Simulation summary

[PBEsol on r2SCAN+rVV10 geometries] a shorted capacitor of tetragonal (P4mm) PbTiO3 (001) between Co-ended CoAl(001) electrodes, 17 cation planes thick, ending in TiO2, CsCl-type CoAl strained to fit the film, abrupt single-domain model (remark: the same calculation in HSE06 missed its lab check; carriers spilled into the film in r2SCAN+rVV10, so barriers and fields reflect a pinned band edge, not the interface): φBn at the interface where P points from the electrode into the film = 0.70 eV, Schottky barrier for electrons ΦBn (P toward the contact) = -0.30 eV, p-type SBH (polarization away from the interface) = 0.96 eV, EF − EV at the interface that the polarisation points towards = 1.96 eV
[transition-state theory on ωB97M-V//r2SCAN+rVV10] hydroxylated wurtzite ZnO(0001), OH_br density = 5.6 nm⁻² (br = bridging), reaction O-H* + O-ZnEt* → (O)2Zn* + C2H6 (later ligand exchange; following O-H* + ZnEt2 → O-ZnEt* + C2H6; the grafted Zn is bonded to one O and one OH of the surface), 1.08 nm² supercell (remark: r2SCAN+rVV10 missed its lab check on barriers; may be largely strain; the polar slab has an unscreened field): lg(k/s⁻¹) at 100 °C = -9.6, lg(k/s⁻¹) at 200 °C = -5.0, lg(k/s⁻¹) at 300 °C = -2.1, lg(k/s⁻¹) at 400 °C = 0.0
[r2SCAN+rVV10//rev-vdW-DF2] an adlayer of CHC on Ru/Si-terminated CsCl-type RuSi(110), 0.97 nm² cell (remark: not checked against measurements; lies above a mixture of thinner and denser layers in rev-vdW-DF2): E_f per adsorbate at 8.2 nm⁻² (average, referenced to CH₄(g) and H₂(g)) = 4.17 eV
[RPBE] interstitial O at the coincidence interface of tetragonal MoSi2(110) with N-terminated WC-type TaN(0001), one solute atom per 0.71 nm², matched at 4:9 surface cells, rotated by 0.1°, TaN strained by 2.8% and 2.5% (remark: the same calculation in r2SCAN missed its lab check; an idealized interface, with no sites tried inside the TaN; the fracture surfaces are metastable): Rice-Wang change in work of separation per solute atom, solute on the TaN fracture surface (negative if embrittling) = -1.18 eV
[rev-vdW-DF2] reaction 15/16 Mo3Si(s) + SiH3Cl(g) → 9/16 Mo5Si3(s) + 1/4 SiCl4(g) + 3/2 H2(g) (remark: not checked against measurements): reaction energy (electronic) = -0.74 eV, Gibbs reaction energy at 200 °C, all gases at 1 bar each = -1.08 eV, Gibbs reaction energy at 300 °C, all gases at 1 bar each = -1.14 eV, Gibbs reaction energy at 400 °C, all gases at 1 bar each = -1.20 eV
[r2SCAN+rVV10] one Al atom on suspended single-layer 1H-WS₂ with a vacancy cluster of one W plus three nearest-neighbour S atoms, cut from the top face, adsorbed from below (remark: this method missed its lab check): Δz from the sheet mid-plane (positive upward) = -2.14 Å
[optB86b-vdW on r2SCAN geometries] cubic ZrC in No. 225, vacancy-mediated migration of copper, on the Zr sublattice, in a pair with one Zr vacancy (remark: the same calculation in r2SCAN missed its lab check; a lower path may be missing): activation energy of diffusion at a fixed vacancy concentration = 0.93 eV
[r²SCAN] amorphous In-Ga-Zn oxide (In:Ga:Zn = 1:1:4), O atom (bonded to 4 Zn; 2.76 Å from the defect) at an O vacancy holding two H (charge 0; as two H on metals; the missing O was bonded to 2 Ga and 1 Zn; nearest metals Zn at 1.9 Å, Ga at 1.9 Å, Ga at 2.1 Å, Ga at 3.0 Å and Ga at 3.1 Å) (remark: not checked against measurements; a learned potential made the glass; includes a lasting rearrangement of the glass; with the core hole its sign may differ): O 1s binding energy shift without final-state effects, relative to the O average in the defect-free film = 0.20 eV, initial-state oxygen 1s core-electron binding energy minus that of the same atom without the defect = 0.20 eV
[rev-vdW-DF2//r2SCAN+rVV10] clean tungsten (110) surface, reaction Hf(NEtMe)4 → C12H31HfN4* + H* (by C-H scission; Hf(NEtMe)4 = tetrakis(ethylmethylamido)hafnium) at a full inhibitor layer of bis(dimethylamino)dimethylsilane (bound by SiMe2(NMe2)2 → SiC4H12N* + C2H6N*; 1.3 per nm²), surface cell area 1.48 nm² (remark: not checked against measurements; an unconfirmed saddle): saddle-point energy relative to the isolated reactants = 1.02 eV, activation energy Ea referenced to the adsorbed state = 1.75 eV, shift of the transition-state energy by the inhibitor, inhibited less uninhibited surface, each at its best site = 3.84 eV
[transition-state theory on RPBE with PBEsol's prefactor] isolated Ru adatom at the B step of Ru(0001) (triangular microfacet) whose edge row has Ag in every third site (remark: the same calculation in r2SCAN+rVV10 missed its lab check on barriers; the adatom is metastable, as it's lower once it enters or rearranges the surface; functionals disagree on its spin; the added element's arrangement is assumed): step-down hop rate per path at 25 °C = 0.0088 s⁻¹, step-down hop rate per path at 100 °C = 7.4 s⁻¹, step-down hop rate per path at 250 °C = 16000 s⁻¹, step-down hop rate per path at 400 °C = 1.1e+06 s⁻¹
[r2SCAN with semicore states] amorphous In-Ga-Zn oxide (In:Ga:Zn = 1:4:1), O atom (bonded to 1 In and 2 Ga at 1.84 to 2.21 Å), defect-free, quenched sample 1 (remark: such values missed their lab check; a learned potential made the glass): ¹⁷O quadrupolar coupling constant C_Q = 5.84 MHz
[CCSD(T) with measured sublimation enthalpies and rev-vdW-DF2's formation energy of the solid] reaction TaCp(CO)4(g) + 2 SiH4(g) → TaSi2(s) + 5/2 C2H2(g) + 4 CO(g) + 4 H2(g): ΔH(298 K) of reaction = 4.97 eV